Calculations on CH3O adsorbed on N/Ti-terminated TiN(100) with rev-vdW-DF2 yield a shortest bond from adsorbate O to surface Ti of 1.85 Å, a longest C-H bond length within the adsorbate of 1.11 Å and a C-O bond length within the adsorbate of 1.39 Å.